DFT results

Cd3SnSeTe3 (R3m) by DFT-LDA -> average DOS within approximately ±0.2 eV of the Fermi level 0.208 states/eV per atom
SnSeTe (P3m1, no. 156) by rev-vdW-DF2 -> average DOS within approximately ±0.2 eV of the Fermi level 0.554 states/eV per atom, mean carrier speed at the Fermi energy 7.341 10⁵ m/s
PbAl₈ (I4/mmm, no. 139) by r²SCAN+SOC -> average DOS within approximately ±0.2 eV of the Fermi level 0.391 states/eV per atom
In₄CuAg₂ (C2/m, no. 12) by r²SCAN-L -> average DOS within approximately ±0.2 eV of the Fermi level 0.382 states/eV per atom